DFT results

amorphous InGaZnO4, O atom (bonded to 1 Ga and 2 Zn; 2.89 Å from the defect) at an O vacancy (charge 0; the missing O was bonded to 1 In and 3 Zn; nearest metals Zn at 1.6 Å, Zn at 1.8 Å, In at 1.9 Å, Zn at 2.5 Å and Ga at 3.3 Å)
functional: DFT (r2SCAN)
remark: such values missed their lab check; a learned potential made the glass
quadrupole coupling C_Q of ¹⁷O: 5.49 MHz
field-gradient asymmetry η: 0.47